[LAK on r2SCAN+rVV10 geometries] 2H-WS₂ (P63/mmc) with a substitutional Ge_S density of 7.7×10²⁰ cm⁻³ (2.08% of the S sublattice), 3D bulk layered phase, charge-neutral ordered dopants, undoped r2SCAN+rVV10 cell, 3m dopant site, no spin-orbit (remark: not checked against measurements; another form is close in energy, and other methods may prefer it): germanium character of the conduction band edge = 1.1 %, CBM spin splitting (minority − majority) = 0.036 eV
[LAK on r2SCAN geometries] a-InGaZnO (In:Ga:Zn = 10:1:1), O atom (bonded to 3 In and 1 Ga; 3.73 Å from the defect) at an O vacancy (charge +2; the missing O was bonded to 4 In; nearest metals In at 2.1 Å, In at 2.4 Å, In at 2.4 Å, In at 2.7 Å and In at 3.6 Å) (remark: such values missed their lab check; a learned potential made the glass): electric quadrupole coupling constant C_Q of the O-17 nucleus = 3.61 MHz